tetragonal Zn2Rh3Ru in #123
functional: r²SCAN
CIE 1976 lightness: 87
a*: 0.00
color parameter b*: 1
C* value in CIELAB color space: 1